First-principles data

With ωB97M-V//r2SCAN+rVV10, we obtain for the reaction O-H* + Hf(MeCp)2Me2 → O-Hf(MeCp)2Me* + CH4 (Hf(MeCp)2Me2 = dimethylbis(methylcyclopentadienyl)hafnium) at a full inhibitor layer of acetic acid (bound by AcOH + OH* → C2H3O2* + H2O; 3.4 per nm²), less one molecule per cell, on amorphous SiO2 with 4.1 OH per nm² (1.45 nm² cell) (remark: not checked against measurements; one patch of a glass that a learned potential made; the slab has a lower form) an energy change of reaction from isolated reactants to adsorbed products of -2.44 eV. Calculations on an O atom (bonded to 2 Ga and 1 Zn; 2.28 Å from the defect) at an O vacancy holding one H (charge -1; as H on metal; the missing O was bonded to 2 In, 1 Ga and 1 Zn; nearest metals In at 1.9 Å, Ga at 1.9 Å, Zn at 2.0 Å, In at 2.7 Å and Ga at 3.6 Å) in amorphous InGaZnO4 cooled from the melt at 270 K/ps with LAK on r2SCAN geometries (remark: such values missed their lab check; a learned potential made the glass; it may ionize in a larger cell; metals trap two of the electrons, and in HSE06 such forms are almost never as stable as charge +1; the sign means little, as η is near 1) yield a ¹⁷O quadrupolar coupling constant C_Q of 4.36 MHz.